DFT results

- SrGa₂Al₆ (space group P4/mmm), neutral aluminum vacancy (V_Al) (site 3 of 3), 36-atom cell, μi = μi(pure element): GGA-PBEsol (remark: doubtful) defect formation energy 0.86 eV
- Ti₉Fe₂Au₁₆ (space group Imm2), intermediate defect pair: OFR2 density of states within about 0.4 eV of the Fermi energy 0.455 states/eV per atom